Calculated properties

Task: estimate the MACE-MPA-0 (machine-learned potential) result for rhombohedral NiSi₄Ti (space group R-3m) (-0.5% strain applied along the [11-20] axis).
Answer: energy relative to the unstrained cell 0.141 meV/atom and uniaxial stress, positive in tension -0.608 GPa

Task: estimate the r²SCAN result for MgZn3O4 (space group Cm) (+3.6% shear strain between [010] and [100]).
Answer: energy relative to the unstrained cell 2.021 meV/atom and shear stress 1.544 GPa

Q: What does GFN1-xTB (tight binding) give for trigonal AlAsGa₂P₂ (space group P3m1) (+1% strain applied along the [1-100] axis)?
A: The energy relative to the unstrained cell is 0.614 meV/atom and the uniaxial stress, positive in tension is 0.904 GPa.

Q: What does GGA-PBEsol give for hexagonal Mo₃Te₃Tl (space group P6₃/m) (-1.5% biaxial strain parallel to (10-10), zero out-of-plane strain)?
A: The energy relative to the unstrained cell is 5.856 meV/atom and the mean in-plane stress, positive in tension is -2.468 GPa.